crystal & case & functional & remark & result \\
\hline
L21 Ni2CuSb & r²SCAN geometry & LAK + Boltzmann transport with a constant mean free path & the same calculation in r2SCAN missed its lab check; the lattice has imaginary phonons at 295 K in one or more functionals & ordinary weak-field Hall coefficient at 295 K (negative if electron-like) 0.578 ×10⁻¹⁰ m³/C \\
C16 Zr2Rh & r²SCAN geometry & LAK + Boltzmann transport with a constant mean free path & the same calculation in r2SCAN missed its lab check; the lattice has imaginary phonons at 295 K in one or more functionals & ordinary weak-field Hall coefficient at 295 K (negative if electron-like) (field along a) 1.33 ×10⁻¹⁰ m³/C; ordinary weak-field Hall coefficient at 295 K (negative if electron-like) (field along c) -0.418 ×10⁻¹⁰ m³/C; ordinary weak-field Hall coefficient at 295 K (negative if electron-like) (averaged over directions) 0.749 ×10⁻¹⁰ m³/C \\